Task: estimate the DFT (r2SCAN) result for foordite tin niobate.
Answer: shortest distance from O to its first shell of neighbours 1.838 Å and longest distance from O to its first shell of neighbours 2.198 Å

Task: estimate the hybrid DFT (HSE06) result for CuNbO3 (C2/m).
Answer: shortest distance from O to its first shell of neighbours 1.775 Å and longest distance from O to its first shell of neighbours 2.044 Å